Computed values

[DFT-PBEsol] Sr₂Ir₂InSi [P4mm]: density of states within about 0.2 eV of the Fermi level = 0.488 states/eV per atom, shear modulus (Hill average) = 37.54 GPa, Young's modulus (Hill average) = 91.37 GPa, elastic constant C11 = 149.4 GPa, elastic constant C12 = 45.96 GPa, elastic constant C13 = 26.65 GPa
[DFT-PBEsol] Sr₂PbO₄ (strontium orthoplumbate) [Pbam]: highest zone-centre vibration of the computed cell = 514.4 cm⁻¹
[PET-MAD-S 1.6 (machine-learned potential)] CsK₃GaI₅ [P1]: volume = 46.5 Å³/atom
[vdW-DF2] LaCuOTe (lanthanum copper oxytelluride) [P4/nmm]: formation energy = -2.05 eV/atom
[vdW-DF-cx] CoTiNi2N [P4/mmm], on the lattice of CoPtNi2N: magnetic moment = 0.00 μB/atom
[DFT-PBEsol] FeNbF₆ [Fm3̄m], -1% biaxial strain in the (001) plane: magnetic moment = 0.38 μB/atom
[DFT-r2SCAN] Zn₂Sn₃O₈ [C2/m]: volume = 12.4 Å³/atom
[DFT-PBEsol] Ba₂BiNbO₆ [C2/m]: electron effective mass = 0.48 m_e
[DFT-PBEsol] CsRbSeF₆ [P3m1]: calculated band gap = 4.15 eV
[DFT-r2SCAN] Ba₂Sr₂AsSbBr₂ [P2/m]: electron effective mass = 0.44 m_e
[MS-B86bl] Ta₃TiRh₂ [P4mm]: volume = 16.3 Å³/atom
[DFT-HSE06] Hf₃TaP [Pm3̄m] (remark: without LO-TO splitting): highest zone-center phonon = 530 cm-1
[PET-MAD-S 1.6 (machine-learned potential)] Cu₂Al₂STe₃ [C2]: shear modulus (Hill average) = 26.32 GPa, Young's modulus (Hill average) = 68.65 GPa, Poisson's ratio (Hill average) = 0.304, longitudinal speed of sound in a polycrystal = 4.332 km/s, transverse speed of sound in a polycrystal = 2.299 km/s, elastic Debye temperature = 262.2 K
[HSE12s] CuSn2GaO4 [C2/m]: calculated band gap = 1.83 eV
[MS-PBEl] Ti₂CoIr₃ [R3̄m]: formation energy = -0.48 eV/atom
[PET-OMat-S (machine-learned potential)] LaTiGaGe₂ [I4̄m2]: volume = 20.7 Å³/atom
[rVV10] PtCl₃I [C2/m], +2.4% biaxial strain in the (001) plane: lowest optical phonon at the zone centre (negative if imaginary) = 41.61 cm⁻¹
[r2SCAN+rVV10+SOC] KHF2 [R-3m]: formation energy = -2.43 eV/atom [experiment: KHF2 (I4/mcm): formation enthalpy = -920 kJ/mol (298 K)]
[DFT-PBEsol] Ti₂MoCu [P4/mmm]: elastic Debye temperature = 355.2 K
[MACE-MPA-0 (machine-learned potential)] RuRh₅ [Cmmm] (remark: without LO-TO splitting): highest zone-center phonon = 197 cm-1
[r2SCAN+rVV10] Zn₂SeTe [R3m] (remark: without LO-TO splitting): highest zone-center phonon = 238 cm-1
[vdW-DF2] LuMgNO [P4/mmm]: electron effective mass = 0.21 m_e
[DFT-PBEsol] ScRuNiZn [Pmmm]: density of states within about 0.2 eV of the Fermi level = 0.500 states/eV per atom, mean Fermi velocity = 4.110 10⁵ m/s, shear modulus (Hill average) = 69.17 GPa, Young's modulus (Hill average) = 181.4 GPa, Drude plasma energy (mean over directions) = 4.440 eV, resistivity times mean free path, ρλ (mean over directions) = 12.31 10⁻¹⁶ Ω m²
[r2SCAN+D3(BJ)] Y₅C [R3̄m] (remark: without LO-TO splitting): highest zone-center phonon = 418 cm-1